Relaxed structures from a DFT study of the ligand transfer F* + WCl6 → Cl* + WFCl5, which hands Cl to a top Zn atom (originally bonded to 4 F and 1 O) on fluorinated wurtzite ZnO(10-10), with 11.9 F per nm²

They can include metastable forms and reference structures, such as a clean host or a free molecule. Learned potentials proposed many of the starting structures, and made any amorphous part.

A slab (Cl6F32O48WZn64), relaxed in r2SCAN+rVV10 with the first 72 atoms held:
151
Lattice="12.232 0 0 -5.4269 10.9622 0 0 0 30" pbc="T T F"
F 7.604 2.604 6
F 3.189 5.344 6
F -1.225 8.085 6
F 6.592 10.825 6
F 5.708 0.108 6.566
F 1.293 2.848 6.566
F 9.11 5.589 6.566
F 4.696 8.329 6.566
Zn 0.763 1.065 7.164
Zn 8.58 3.806 7.164
Zn 4.166 6.546 7.164
Zn -0.249 9.287 7.164
Zn 6.806 1.475 7.353
Zn 2.391 4.216 7.353
Zn -2.023 6.957 7.353
Zn 5.794 9.697 7.353
O 2.419 0.333 7.753
O 10.237 3.073 7.753
O 5.822 5.814 7.753
O 1.407 8.554 7.753
F 8.484 0.379 7.923
F 4.069 3.119 7.923
F -0.345 5.86 7.923
F 7.472 8.6 7.923
O 11.643 0.29 8.563
Zn 10.093 1.431 8.645
O 7.228 3.031 8.563
Zn 5.678 4.171 8.645
O 2.813 5.771 8.563
Zn 1.264 6.912 8.645
O -1.601 8.512 8.563
Zn -3.151 9.652 8.645
Zn 3.641 1.34 8.679
Zn -0.774 4.081 8.679
Zn 7.043 6.822 8.679
Zn 2.629 9.562 8.679
F 5.519 0.695 8.988
F 1.105 3.436 8.988
F 8.922 6.176 8.988
F 4.507 8.917 8.988
Zn 12.2 0.006 10.413
Zn 7.785 2.747 10.413
Zn 3.371 5.487 10.413
Zn -1.044 8.228 10.413
O 9.46 1.704 10.505
O 5.045 4.444 10.505
O 0.63 7.185 10.505
O -3.784 9.925 10.505
O 3.331 1.725 10.573
O -1.083 4.466 10.573
O 6.734 7.206 10.573
O 2.319 9.947 10.573
Zn 6.114 0.017 10.766
Zn 1.699 2.757 10.766
Zn -2.716 5.498 10.766
Zn 5.102 8.238 10.766
Zn 9.171 0.023 11.44
Zn 10.832 2.724 11.447
Zn 4.756 2.763 11.44
Zn 0.342 5.504 11.44
Zn 6.417 5.465 11.447
Zn -4.073 8.244 11.44
Zn 2.002 8.205 11.447
Zn -2.412 10.946 11.447
O 0.27 1.677 11.48
O 6.446 1.766 11.519
O 8.087 4.417 11.48
O 2.031 4.507 11.519
O -2.384 7.247 11.519
O 3.673 7.158 11.48
O -0.742 9.898 11.48
O 5.433 9.988 11.519
O 2.487 0.292 13.346
O 8.662 0.391 13.31
Zn 0.796 1.313 13.34
O 10.296 3.034 13.344
O 4.258 3.131 13.316
Zn 8.608 4.063 13.347
O -0.159 5.868 13.308
Zn 4.214 6.811 13.341
O 1.47 8.518 13.34
O 7.649 8.608 13.309
Zn -0.213 9.551 13.347
Zn 6.982 1.411 13.379
Zn 2.578 4.151 13.374
O 5.889 5.766 13.351
Zn -1.835 6.887 13.369
Zn 5.97 9.626 13.375
Zn -0.492 4.113 14.046
Zn 3.912 1.384 14.065
Zn 7.318 6.857 14.052
Zn 2.9 9.601 14.053
O 5.547 0.34 14.217
O 1.139 3.068 14.179
O 8.956 5.823 14.199
O 4.537 8.563 14.219
O 11.675 0.327 14.335
O 7.258 3.076 14.344
O 2.866 5.821 14.323
O -1.571 8.555 14.326
Zn 10 1.367 14.423
Zn 1.182 6.843 14.415
Zn -3.245 9.586 14.416
Zn 5.578 4.107 14.453
F 3.325 2.07 15.847
F -1.084 4.793 15.824
F 6.713 7.517 15.839
F 2.307 10.259 15.838
Zn 1.44 2.697 16.077
Zn 9.272 5.443 16.085
Zn 4.828 8.18 16.113
Zn 0.421 10.925 16.113
Zn 0.084 0.043 16.184
Zn 7.904 2.786 16.195
Zn 3.484 5.547 16.185
Zn -0.933 8.273 16.171
O 9.451 1.642 16.277
O 5.025 4.399 16.319
O 0.619 7.15 16.253
O -3.799 9.859 16.27
F 1.772 4.546 16.671
F 6.288 1.731 16.872
F -2.546 7.214 16.88
F 5.281 9.947 16.895
O 0.23 1.707 17.035
O 8.084 4.442 17.054
O 3.614 7.193 17.077
O -0.769 9.905 17.07
Zn 9.035 0.091 17.474
Zn 4.628 2.839 17.538
Zn 0.188 5.594 17.462
Zn 8.009 8.298 17.463
Zn 1.95 7.933 17.644
Zn 10.816 2.426 17.663
Zn 6.43 5.156 17.66
Zn -2.435 10.607 17.659
F 3.594 1.392 18.257
F -0.886 4.208 18.258
F 6.923 6.938 18.275
F 2.51 9.7 18.274
F 9.875 1.199 18.832
F 5.659 3.833 18.844
F 0.922 6.772 18.819
F -3.418 9.415 18.83
Cl 2.657 4.167 19.405
Cl 0.924 1.507 20.139
Cl 3.899 1.899 21.342
Cl 0.081 4.387 21.327
W 1.973 3.117 21.382
Cl 3.038 4.76 22.562
Cl 1.312 2.106 23.311

A slab (Cl6F32O48WZn64), relaxed in r2SCAN+rVV10 with the first 72 atoms held:
151
Lattice="12.232 0 0 -5.4269 10.9622 0 0 0 30" pbc="T T F"
F 7.604 2.604 6
F 3.189 5.344 6
F -1.225 8.085 6
F 6.592 10.825 6
F 5.708 0.108 6.566
F 1.293 2.848 6.566
F 9.11 5.589 6.566
F 4.696 8.329 6.566
Zn 0.763 1.065 7.164
Zn 8.58 3.806 7.164
Zn 4.166 6.546 7.164
Zn -0.249 9.287 7.164
Zn 6.806 1.475 7.353
Zn 2.391 4.216 7.353
Zn -2.023 6.957 7.353
Zn 5.794 9.697 7.353
O 2.419 0.333 7.753
O 10.237 3.073 7.753
O 5.822 5.814 7.753
O 1.407 8.554 7.753
F 8.484 0.379 7.923
F 4.069 3.119 7.923
F -0.345 5.86 7.923
F 7.472 8.6 7.923
O 11.643 0.29 8.563
Zn 10.093 1.431 8.645
O 7.228 3.031 8.563
Zn 5.678 4.171 8.645
O 2.813 5.771 8.563
Zn 1.264 6.912 8.645
O -1.601 8.512 8.563
Zn -3.151 9.652 8.645
Zn 3.641 1.34 8.679
Zn -0.774 4.081 8.679
Zn 7.043 6.822 8.679
Zn 2.629 9.562 8.679
F 5.519 0.695 8.988
F 1.105 3.436 8.988
F 8.922 6.176 8.988
F 4.507 8.917 8.988
Zn 12.2 0.006 10.413
Zn 7.785 2.747 10.413
Zn 3.371 5.487 10.413
Zn -1.044 8.228 10.413
O 9.46 1.704 10.505
O 5.045 4.444 10.505
O 0.63 7.185 10.505
O -3.784 9.925 10.505
O 3.331 1.725 10.573
O -1.083 4.466 10.573
O 6.734 7.206 10.573
O 2.319 9.947 10.573
Zn 6.114 0.017 10.766
Zn 1.699 2.757 10.766
Zn -2.716 5.498 10.766
Zn 5.102 8.238 10.766
Zn 9.171 0.023 11.44
Zn 10.832 2.724 11.447
Zn 4.756 2.763 11.44
Zn 0.342 5.504 11.44
Zn 6.417 5.465 11.447
Zn -4.073 8.244 11.44
Zn 2.002 8.205 11.447
Zn -2.412 10.946 11.447
O 0.27 1.677 11.48
O 6.446 1.766 11.519
O 8.087 4.417 11.48
O 2.031 4.507 11.519
O -2.384 7.247 11.519
O 3.673 7.158 11.48
O -0.742 9.898 11.48
O 5.433 9.988 11.519
O 2.486 0.296 13.344
O 8.661 0.396 13.304
Zn 0.798 1.317 13.343
O 10.296 3.039 13.341
O 4.26 3.132 13.318
Zn 8.606 4.066 13.347
O -0.157 5.868 13.308
Zn 4.204 6.803 13.346
O 1.47 8.511 13.337
O 7.651 8.612 13.307
Zn -0.214 9.542 13.343
Zn 6.98 1.416 13.38
Zn 2.578 4.15 13.378
O 5.886 5.767 13.352
Zn -1.832 6.891 13.369
Zn 5.974 9.63 13.375
Zn -0.491 4.113 14.042
Zn 2.904 9.599 14.033
Zn 3.919 1.379 14.059
Zn 7.311 6.864 14.053
O 5.55 0.331 14.204
O 1.14 3.069 14.196
O 8.953 5.83 14.191
O 4.539 8.561 14.207
O 11.676 0.331 14.337
O 7.253 3.083 14.342
O 2.867 5.809 14.346
O -1.573 8.557 14.329
Zn 9.999 1.368 14.415
Zn 1.187 6.842 14.421
Zn -3.248 9.591 14.418
Zn 5.571 4.115 14.461
F 3.332 2.066 15.841
F -1.087 4.782 15.824
F 6.706 7.538 15.836
F 2.321 10.254 15.814
Zn 1.435 2.689 16.093
Zn 9.27 5.45 16.073
Zn 4.816 8.191 16.105
Zn 0.434 10.887 16.095
Zn 0.07 0.053 16.194
Zn 7.904 2.788 16.19
Zn 3.472 5.545 16.228
O 0.607 7.148 16.249
Zn -0.942 8.28 16.182
O 9.455 1.648 16.266
O 5.024 4.404 16.334
O -3.808 9.87 16.267
F 6.294 1.704 16.817
F 1.782 4.515 16.761
F -2.553 7.218 16.876
F 5.263 9.953 16.897
O 0.236 1.702 17.07
O 8.104 4.438 17.051
O 3.578 7.225 17.058
O -0.79 9.925 17.066
Zn 0.159 5.599 17.448
Zn 9.02 0.105 17.467
Zn 4.644 2.794 17.497
Zn 8.002 8.302 17.457
Zn 10.807 2.435 17.653
Zn 6.444 5.122 17.679
Zn 1.928 7.941 17.681
Zn -2.454 10.638 17.656
F 2.433 9.754 18.247
F 3.511 1.45 18.272
F -0.887 4.209 18.266
F 6.921 6.921 18.261
F 9.855 1.211 18.822
F 5.807 3.653 18.78
F 0.812 6.821 18.814
F -3.422 9.419 18.818
Cl 3.08 4.726 19.417
Cl 3.425 7.789 20.424
Cl 5.764 5.681 21.019
W 3.526 5.746 21.47
Cl 1.283 5.826 21.85
Cl 3.653 3.671 22.41
Cl 3.929 6.746 23.475

A slab (Cl6F32O48WZn64), relaxed in r2SCAN+rVV10 with the first 72 atoms held:
151
Lattice="12.232 0 0 -5.4269 10.9622 0 0 0 30" pbc="T T F"
F 7.604 2.604 6
F 3.189 5.344 6
F -1.225 8.085 6
F 6.592 10.825 6
F 5.708 0.108 6.566
F 1.293 2.848 6.566
F 9.11 5.589 6.566
F 4.696 8.329 6.566
Zn 0.763 1.065 7.164
Zn 8.58 3.806 7.164
Zn 4.166 6.546 7.164
Zn -0.249 9.287 7.164
Zn 6.806 1.475 7.353
Zn 2.391 4.216 7.353
Zn -2.023 6.957 7.353
Zn 5.794 9.697 7.353
O 2.419 0.333 7.753
O 10.237 3.073 7.753
O 5.822 5.814 7.753
O 1.407 8.554 7.753
F 8.484 0.379 7.923
F 4.069 3.119 7.923
F -0.345 5.86 7.923
F 7.472 8.6 7.923
O 11.643 0.29 8.563
Zn 10.093 1.431 8.645
O 7.228 3.031 8.563
Zn 5.678 4.171 8.645
O 2.813 5.771 8.563
Zn 1.264 6.912 8.645
O -1.601 8.512 8.563
Zn -3.151 9.652 8.645
Zn 3.641 1.34 8.679
Zn -0.774 4.081 8.679
Zn 7.043 6.822 8.679
Zn 2.629 9.562 8.679
F 5.519 0.695 8.988
F 1.105 3.436 8.988
F 8.922 6.176 8.988
F 4.507 8.917 8.988
Zn 12.2 0.006 10.413
Zn 7.785 2.747 10.413
Zn 3.371 5.487 10.413
Zn -1.044 8.228 10.413
O 9.46 1.704 10.505
O 5.045 4.444 10.505
O 0.63 7.185 10.505
O -3.784 9.925 10.505
O 3.331 1.725 10.573
O -1.083 4.466 10.573
O 6.734 7.206 10.573
O 2.319 9.947 10.573
Zn 6.114 0.017 10.766
Zn 1.699 2.757 10.766
Zn -2.716 5.498 10.766
Zn 5.102 8.238 10.766
Zn 9.171 0.023 11.44
Zn 10.832 2.724 11.447
Zn 4.756 2.763 11.44
Zn 0.342 5.504 11.44
Zn 6.417 5.465 11.447
Zn -4.073 8.244 11.44
Zn 2.002 8.205 11.447
Zn -2.412 10.946 11.447
O 0.27 1.677 11.48
O 6.446 1.766 11.519
O 8.087 4.417 11.48
O 2.031 4.507 11.519
O -2.384 7.247 11.519
O 3.673 7.158 11.48
O -0.742 9.898 11.48
O 5.433 9.988 11.519
O 2.479 0.293 13.342
O 8.674 0.392 13.314
Zn 0.794 1.324 13.348
O 10.298 3.032 13.346
O 4.25 3.127 13.31
Zn 8.613 4.068 13.349
O 5.884 5.769 13.344
O -0.159 5.878 13.298
Zn 4.201 6.8 13.344
O 1.47 8.524 13.339
O 7.649 8.612 13.308
Zn -0.217 9.552 13.348
Zn 6.99 1.405 13.374
Zn 2.572 4.145 13.376
Zn -1.84 6.893 13.374
Zn 5.973 9.635 13.378
Zn -0.497 4.122 14.033
Zn 7.318 6.856 14.046
Zn 2.909 9.599 14.044
Zn 3.911 1.378 14.055
O 5.551 0.342 14.213
O 1.133 3.078 14.213
O 8.955 5.825 14.197
O 4.541 8.554 14.207
O 11.674 0.337 14.344
O 7.267 3.065 14.336
O 2.841 5.815 14.331
O -1.568 8.558 14.337
Zn 9.997 1.375 14.445
Zn 5.591 4.101 14.427
Zn 1.168 6.856 14.412
Zn -3.249 9.588 14.424
F 3.303 2.031 15.837
F -1.078 4.869 15.78
F 6.732 7.513 15.834
F 2.31 10.269 15.828
Zn 1.418 2.695 16.108
Zn 9.272 5.457 16.099
Zn 4.846 8.155 16.096
Zn 0.425 10.933 16.108
Zn 0.075 0.052 16.2
Zn 7.909 2.798 16.196
Zn 3.466 5.528 16.183
Zn -0.93 8.291 16.19
O 9.446 1.651 16.305
O 5.008 4.382 16.268
O 0.627 7.158 16.262
O -3.803 9.87 16.274
F 6.287 1.739 16.89
F 1.851 4.473 16.874
F -2.536 7.222 16.895
F 5.271 9.931 16.856
O 7.996 4.489 16.989
O 0.237 1.692 17.094
O 3.645 7.169 17.074
O -0.785 9.94 17.065
Zn 9.017 0.047 17.44
Zn 0.192 5.59 17.437
Zn 4.609 2.83 17.472
Zn 8.017 8.31 17.478
Zn 6.36 5.191 17.647
Zn 1.981 7.897 17.654
Zn -2.446 10.656 17.656
Zn 10.817 2.371 17.764
F -0.942 4.229 18.164
F 3.517 1.471 18.272
F 6.907 6.96 18.272
F 2.475 9.674 18.261
F 9.922 1.024 18.831
F 5.43 3.957 18.82
F 1.014 6.676 18.814
F -3.384 9.425 18.826
Cl 8.765 3.682 19.931
Cl -0.465 2.629 20.716
Cl -1.247 5.755 21.024
W 10.102 3.796 21.807
Cl 9.219 1.811 22.52
Cl 8.453 4.947 22.888
Cl -0.807 3.907 23.666

A slab (Cl6F32O48WZn64), relaxed in r2SCAN+rVV10 with the first 72 atoms held:
151
Lattice="12.232 0 0 -5.4269 10.9622 0 0 0 30" pbc="T T F"
F 7.604 2.604 6
F 3.189 5.344 6
F -1.225 8.085 6
F 6.592 10.825 6
F 5.708 0.108 6.566
F 1.293 2.848 6.566
F 9.11 5.589 6.566
F 4.696 8.329 6.566
Zn 0.763 1.065 7.164
Zn 8.58 3.806 7.164
Zn 4.166 6.546 7.164
Zn -0.249 9.287 7.164
Zn 6.806 1.475 7.353
Zn 2.391 4.216 7.353
Zn -2.023 6.957 7.353
Zn 5.794 9.697 7.353
O 2.419 0.333 7.753
O 10.237 3.073 7.753
O 5.822 5.814 7.753
O 1.407 8.554 7.753
F 8.484 0.379 7.923
F 4.069 3.119 7.923
F -0.345 5.86 7.923
F 7.472 8.6 7.923
O 11.643 0.29 8.563
Zn 10.093 1.431 8.645
O 7.228 3.031 8.563
Zn 5.678 4.171 8.645
O 2.813 5.771 8.563
Zn 1.264 6.912 8.645
O -1.601 8.512 8.563
Zn -3.151 9.652 8.645
Zn 3.641 1.34 8.679
Zn -0.774 4.081 8.679
Zn 7.043 6.822 8.679
Zn 2.629 9.562 8.679
F 5.519 0.695 8.988
F 1.105 3.436 8.988
F 8.922 6.176 8.988
F 4.507 8.917 8.988
Zn 12.2 0.006 10.413
Zn 7.785 2.747 10.413
Zn 3.371 5.487 10.413
Zn -1.044 8.228 10.413
O 9.46 1.704 10.505
O 5.045 4.444 10.505
O 0.63 7.185 10.505
O -3.784 9.925 10.505
O 3.331 1.725 10.573
O -1.083 4.466 10.573
O 6.734 7.206 10.573
O 2.319 9.947 10.573
Zn 6.114 0.017 10.766
Zn 1.699 2.757 10.766
Zn -2.716 5.498 10.766
Zn 5.102 8.238 10.766
Zn 9.171 0.023 11.44
Zn 10.832 2.724 11.447
Zn 4.756 2.763 11.44
Zn 0.342 5.504 11.44
Zn 6.417 5.465 11.447
Zn -4.073 8.244 11.44
Zn 2.002 8.205 11.447
Zn -2.412 10.946 11.447
O 0.27 1.677 11.48
O 6.446 1.766 11.519
O 8.087 4.417 11.48
O 2.031 4.507 11.519
O -2.384 7.247 11.519
O 3.673 7.158 11.48
O -0.742 9.898 11.48
O 5.433 9.988 11.519
O 2.481 0.29 13.345
O 8.667 0.392 13.307
Zn 0.795 1.32 13.347
O 10.301 3.032 13.346
O 4.251 3.13 13.306
Zn 8.62 4.071 13.344
O 5.884 5.779 13.34
O -0.165 5.87 13.308
Zn 4.2 6.809 13.347
O 1.47 8.513 13.344
O 7.657 8.612 13.312
Zn -0.216 9.543 13.345
Zn 6.987 1.411 13.377
Zn 2.573 4.146 13.373
Zn -1.843 6.891 13.375
Zn 5.976 9.63 13.376
Zn 3.917 1.377 14.048
Zn -0.496 4.116 14.044
Zn 2.902 9.602 14.048
Zn 7.316 6.861 14.054
O 5.548 0.334 14.195
O 1.137 3.077 14.207
O 8.955 5.823 14.212
O 4.538 8.563 14.212
O 11.675 0.332 14.342
O 7.267 3.081 14.325
O 2.843 5.815 14.328
O -1.56 8.548 14.347
Zn 9.996 1.365 14.429
Zn 5.587 4.109 14.418
Zn 1.167 6.848 14.424
Zn -3.238 9.586 14.431
F 3.324 2.062 15.824
F -1.083 4.804 15.826
F 6.716 7.522 15.836
F 2.305 10.293 15.816
Zn 1.44 2.69 16.099
Zn 9.257 5.445 16.106
Zn 4.834 8.196 16.11
Zn 0.423 10.923 16.095
Zn 0.083 0.044 16.195
Zn 7.893 2.811 16.185
Zn 3.467 5.537 16.18
Zn -0.917 8.265 16.201
O 9.431 1.657 16.279
O 5.022 4.412 16.259
O 0.626 7.111 16.287
O -3.793 9.868 16.283
F 6.226 1.782 16.754
F 1.846 4.474 16.874
F -2.538 7.212 16.891
F 5.26 9.967 16.882
O 0.236 1.698 17.064
O 8.035 4.463 17.058
O 3.631 7.183 17.06
O -0.776 9.924 17.055
Zn 9.003 0.115 17.49
Zn 4.617 2.844 17.465
Zn 0.16 5.54 17.463
Zn 8.026 8.313 17.478
Zn 10.8 2.403 17.65
Zn 6.376 5.201 17.629
Zn 1.978 7.888 17.675
Zn -2.421 10.639 17.681
F 3.515 1.474 18.25
F -0.973 4.182 18.246
F 2.515 9.675 18.221
F 6.918 6.965 18.272
F 9.88 1.186 18.841
F 5.421 3.992 18.806
F -3.375 9.418 18.84
F 6.894 1.135 19.29
Cl 0.872 6.726 19.295
Cl -0.158 10.016 20.424
W 6.586 0.795 21.122
Cl 4.753 2.146 21.094
Cl 2.985 10.393 21.142
Cl 7.909 2.607 21.533
Cl 6.245 0.354 23.324

A slab (Cl6F32O48WZn64), relaxed in r2SCAN+rVV10 with the first 72 atoms held:
151
Lattice="12.232 0 0 -5.4269 10.9622 0 0 0 30" pbc="T T F"
F 7.604 2.604 6
F 3.189 5.344 6
F -1.225 8.085 6
F 6.592 10.825 6
F 5.708 0.108 6.566
F 1.293 2.848 6.566
F 9.11 5.589 6.566
F 4.696 8.329 6.566
Zn 0.763 1.065 7.164
Zn 8.58 3.806 7.164
Zn 4.166 6.546 7.164
Zn -0.249 9.287 7.164
Zn 6.806 1.475 7.353
Zn 2.391 4.216 7.353
Zn -2.023 6.957 7.353
Zn 5.794 9.697 7.353
O 2.419 0.333 7.753
O 10.237 3.073 7.753
O 5.822 5.814 7.753
O 1.407 8.554 7.753
F 8.484 0.379 7.923
F 4.069 3.119 7.923
F -0.345 5.86 7.923
F 7.472 8.6 7.923
O 11.643 0.29 8.563
Zn 10.093 1.431 8.645
O 7.228 3.031 8.563
Zn 5.678 4.171 8.645
O 2.813 5.771 8.563
Zn 1.264 6.912 8.645
O -1.601 8.512 8.563
Zn -3.151 9.652 8.645
Zn 3.641 1.34 8.679
Zn -0.774 4.081 8.679
Zn 7.043 6.822 8.679
Zn 2.629 9.562 8.679
F 5.519 0.695 8.988
F 1.105 3.436 8.988
F 8.922 6.176 8.988
F 4.507 8.917 8.988
Zn 12.2 0.006 10.413
Zn 7.785 2.747 10.413
Zn 3.371 5.487 10.413
Zn -1.044 8.228 10.413
O 9.46 1.704 10.505
O 5.045 4.444 10.505
O 0.63 7.185 10.505
O -3.784 9.925 10.505
O 3.331 1.725 10.573
O -1.083 4.466 10.573
O 6.734 7.206 10.573
O 2.319 9.947 10.573
Zn 6.114 0.017 10.766
Zn 1.699 2.757 10.766
Zn -2.716 5.498 10.766
Zn 5.102 8.238 10.766
Zn 9.171 0.023 11.44
Zn 10.832 2.724 11.447
Zn 4.756 2.763 11.44
Zn 0.342 5.504 11.44
Zn 6.417 5.465 11.447
Zn -4.073 8.244 11.44
Zn 2.002 8.205 11.447
Zn -2.412 10.946 11.447
O 0.27 1.677 11.48
O 6.446 1.766 11.519
O 8.087 4.417 11.48
O 2.031 4.507 11.519
O -2.384 7.247 11.519
O 3.673 7.158 11.48
O -0.742 9.898 11.48
O 5.433 9.988 11.519
O 2.485 0.294 13.344
O 8.664 0.39 13.306
Zn 0.802 1.327 13.345
O 10.296 3.037 13.342
O 4.252 3.128 13.311
Zn 8.61 4.068 13.349
O 5.884 5.773 13.346
O -0.163 5.872 13.309
Zn 4.197 6.805 13.347
O 1.469 8.512 13.343
O 7.662 8.613 13.307
Zn -0.214 9.544 13.347
Zn 6.987 1.41 13.375
Zn 2.572 4.146 13.373
Zn -1.843 6.889 13.378
Zn 5.983 9.632 13.371
Zn -0.501 4.12 14.046
Zn 7.317 6.862 14.047
Zn 2.905 9.596 14.044
Zn 3.918 1.377 14.052
O 5.553 0.338 14.209
O 1.135 3.08 14.212
O 8.951 5.821 14.215
O 4.543 8.565 14.187
O 11.682 0.336 14.333
O 7.256 3.076 14.337
O 2.846 5.808 14.33
O -1.561 8.552 14.343
Zn 10.002 1.364 14.415
Zn 5.578 4.112 14.433
Zn 1.172 6.848 14.432
Zn -3.237 9.587 14.424
F 3.32 2.045 15.836
F -1.097 4.799 15.828
F 6.724 7.567 15.814
F 2.313 10.268 15.823
Zn 1.436 2.705 16.105
Zn 9.239 5.442 16.113
Zn 4.848 8.201 16.088
Zn 0.435 10.919 16.102
Zn 0.093 0.061 16.183
Zn 7.897 2.787 16.186
Zn 3.468 5.543 16.193
Zn -0.927 8.272 16.202
O 9.444 1.647 16.264
O 5.011 4.396 16.285
O 0.612 7.117 16.284
O -3.789 9.88 16.275
F 6.275 1.736 16.877
F 1.844 4.484 16.884
F -2.549 7.214 16.879
F 5.27 9.974 16.852
O 3.571 7.237 16.977
O 0.238 1.704 17.07
O 8.038 4.434 17.066
O -0.773 9.929 17.064
Zn 9.035 0.092 17.465
Zn 4.603 2.824 17.472
Zn 0.148 5.556 17.459
Zn 8.022 8.325 17.472
Zn 10.796 2.407 17.65
Zn 6.38 5.139 17.681
Zn 1.963 7.93 17.69
Zn -2.43 10.651 17.658
F -0.966 4.183 18.247
F 6.949 6.922 18.21
F 3.507 1.467 18.273
F 2.492 9.729 18.262
F 9.849 1.197 18.829
F 5.431 3.918 18.842
F -3.367 9.422 18.829
Cl 0.822 6.774 19.287
F 4.321 6.746 19.699
Cl 5.823 9.208 20.022
Cl 6.759 6.309 21.209
W 4.848 7.558 21.297
Cl 2.915 8.772 21.308
Cl 3.776 5.873 22.401
Cl 5.546 8.531 23.227
